First-principles data

crystal & space group & case & functional & result \\
\hline
Chevrel-phase Mo$_6$BaS$_8$ & - & biaxial ε$_∥$ = -1.5%, (0001) plane & MACE-MPA-0 (machine-learned potential) & strain energy per atom 2.477 meV atom⁻¹; average in-plane stress (σ$_{xx}$ + σ$_{yy}$)/2 (tensile > 0) -1.383 GPa \\
NiZr$_2$P & P2$_1$/m & biaxial ε$_∥$ = +1.6%, (001) plane & MACE-MPA-0 (machine-learned potential) & strain energy per atom 6.497 meV atom⁻¹; average in-plane stress (σ$_{xx}$ + σ$_{yy}$)/2 (tensile > 0) 3.864 GPa \\
AlGa$_2$P$_3$ & I-4m2 & biaxial ε$_∥$ = -1.5%, (001) plane & GFN1-xTB (tight binding) & strain energy per atom 3.376 meV atom⁻¹; average in-plane stress (σ$_{xx}$ + σ$_{yy}$)/2 (tensile > 0) -1.667 GPa \\
cubic diamond (carbon) & - & -1% uniaxial strain parallel to [110] & GFN1-xTB (tight binding) & strain energy per atom 2.118 meV atom⁻¹; uniaxial stress σ (positive in tension) -12.27 GPa \\
Sn$_4$ZrS$_8$Se$_2$ & P3m1 & biaxial ε$_∥$ = +1%, (0001) plane & PET-OMat-S+D3(BJ) (machine-learned potential) & strain energy per atom 2.115 meV atom⁻¹; average in-plane stress (σ$_{xx}$ + σ$_{yy}$)/2 (tensile > 0) 1.425 GPa \\
ordered Ga$_{0.875}$Al$_{0.125}$P & P-4m2 & biaxial ε$_∥$ = +1.2%, (001) plane & GFN1-xTB (tight binding) & strain energy per atom 2.038 meV atom⁻¹; average in-plane stress (σ$_{xx}$ + σ$_{yy}$)/2 (tensile > 0) 1.219 GPa \\
GaAl$_2$In$_3$Se$_6$ & - & freestanding sheet, both in-plane lattice constants changed by +2.25% & WC & strain energy per atom 7.194 meV atom⁻¹; average in-plane stress σ$_{2D}$ (+ tensile, − compressive) 1.653 N/m \\
RuCo5 & C2/m & -3% biaxial strain in the (100) plane & PET-OMat-S (machine-learned potential) & strain energy per atom 26.35 meV atom⁻¹; average in-plane stress (σ$_{xx}$ + σ$_{yy}$)/2 (tensile > 0) -12.36 GPa \\